A (110) slab of rock-salt HfN (thickness t = 8.0 Å) was studied in GGA-PBE, where its work function equals 3.73 eV. In experiments on HfN (Fm-3m), the work function is 3.7 eV. Within GGA-PBEsol, a (111) slab of L12 Ni3Pt (thickness t = 8.3 Å) is found to have a density of states within about 0.2 eV of the Fermi level of 1.661 states/eV per atom, a spin polarisation near the Fermi level of -68.51 % and a largest spin moment on one atom of 0.736 μB. A (010) slab of GaIn2YN4 (space group #8) (thickness t = 5.4 Å) was studied in GGA-PBE, where its electron affinity equals 3.92 eV. HfGeZrTiO8 (space group C2) was studied in AM05, where its calculated widest gap near the Fermi level equals 3.253 eV and its calculated gap between filled and empty levels equals 3.253 eV. Within PBE0@PBE, a (11-20) slab of Ba2RbPCl2 (space group #187) (thickness t = 8.9 Å) is found to have a calculated band gap of 2.20 eV. GaAlTi2O6 (space group #146) was studied in SevenNet-0 (machine-learned potential), where its shear modulus (Hill average) equals 55.34 GPa, its Young's modulus (Hill average) equals 150.4 GPa, its highest zone-centre vibration of the computed cell equals 556.3 cm⁻¹ and its energy of mixing from TiAlO3 and TiGaO3 in the R3c structure equals 2.434 meV/atom. A (110) slab of CrTiN2 (space group #123) (thickness t = 6.3 Å) was studied in r2SCAN meta-GGA (remark: doubtful: it includes the strain energy of another functional's geometry), where its surface energy equals 1.32 J/m2. Within SCAN, HfTaC2 (space group R-3m) is found to have a density of states within about 0.4 eV of the Fermi level of 0.253 states/eV per atom.